With SevenNet-l3i5 (machine-learned potential), we obtain for Cu2HgSiTe4 (Pmn21) a lowest ω_opt(Γ) (< 0 if imaginary) of 27.25 1/cm.
With N12, we obtain for BaMgAg2Au3 (C2, monoclinic) a ΔH_f of -0.33 eV atom⁻¹.
With r2SCAN, we obtain for CaB2O4 (I4/m) a ΔH_f of -2.78 eV atom⁻¹. Measurements on CaB2O4 (Pbcn) find a formation enthalpy of -3.0071 eV/atom (298 K).
With r2SCAN, we obtain for Y4AuZn (P4/mmm) (-1.2% biaxial strain in the (001) plane) a V/N of 26.5 Å³/atom.
With r2SCAN, we obtain for Y3C2 (R-3m, rhombohedral) (at 5 GPa) a computed band gap E_g of 0.00 eV.
With r2SCAN, we obtain for SrCoPdO6 (P312, trigonal) a V/N of 13.1 Å³/atom.
Calculations on Cs2HfBr5I (I4mm, tetragonal) (biaxially strained by -2% in the (110) plane) with HLE17 (remark: doubtful) yield a conduction-band effective mass of 2.56 m0.
Calculations on Sc4BiSe3 (Pmmm, orthorhombic) (uniaxial strain ∥ [010]: -1.2%) with HLE17 yield a mean density of states in a window of roughly ±0.2 eV centred on E_F of 0.700 states/eV per atom.
Calculations on Cs2Rh2NiS4 (Cmcm) with PET-OMat-S (machine-learned potential) yield a ΔH_f of -0.71 eV atom⁻¹.
With r2SCAN, we obtain for η-AuSn4 (Ccce, orthorhombic) (+3% shear deformation between [010] and [001]) (remark: doubtful) a strain energy of 0.863 meV atom⁻¹.
With HSE06, we obtain for NpPd2Si2 (I4/mmm, tetragonal) a mean density of states in a window of roughly ±0.4 eV centred on E_F of 0.548 states/eV per atom and a highest spin moment of any atom of 3.316 μB.
With PBEsol, we obtain for KHg2F5 (Immm, orthorhombic) a V/N of 15.4 Å³/atom.
Calculations on TiCo7 (Fm-3m, cubic) (biaxially strained by -0.75% in the (001) plane) with PBEsol+DMFT yield a largest screened d-shell local moment in the paramagnetic phase of 0.511 μB, a largest instantaneous d-shell magnetic moment of 1.616 μB and a quasiparticle mass enhancement of 1.772.
With HISS+SOC, we obtain for WAs (I4_1md, tetragonal) (at the lattice parameters of WP) a computed band gap E_g of 0.00 eV.
Calculations on Si3Ge4 (C2/m) (at 2 GPa) with r2SCAN (remark: doubtful) yield a conduction-band effective mass of 0.27 m0.
With r2SCAN, we obtain for Zn4TeSSe2 (P1, triclinic) a conduction-band effective mass of 0.15 m0.
Calculations on NbSCl2 (C2, monoclinic) with TASK yield a computed E_g^dir of 1.346 eV.
With SevenNet-l3i5 (machine-learned potential), we obtain for MnRuPt6 (Fm-3m, cubic) a B_0 of 246 GPa.
Calculations on AgCu2BiSe4 (I-42m, tetragonal) with r2SCAN yield a V/N of 24.9 Å³/atom.
With PBEsol, we obtain for Sr2PbB3P3O15 (C2, monoclinic) (uniaxial strain ∥ [100]: +2%) (remark: doubtful) a hole conductivity effective mass (directional harmonic mean) of 1.615 m0.
Calculations on RuIrCo (P3m1, trigonal) (at 12 GPa) with PBEsol yield a mean density of states in a window of roughly ±0.2 eV centred on E_F of 1.046 states/eV per atom, a spin polarization near the Fermi level of 3.25 %, a highest spin moment of any atom of 1.386 μB and an orbital contribution to the magnetic moment of the most magnetic element of 0.074 μB.
With PBEsol, we obtain for a 2D sheet of Na2BrI a computed E_g^dir of 4.134 eV.
With r2SCAN+D4, we obtain for Ga8Se5S3 (P3m1, trigonal) a hole conductivity effective mass (directional harmonic mean) of 0.398 m0.
Calculations on Ti3V3MoMn (R-3, rhombohedral) with MACE-MPA-0 (machine-learned potential) yield a ΔH_f of -0.01 eV atom⁻¹.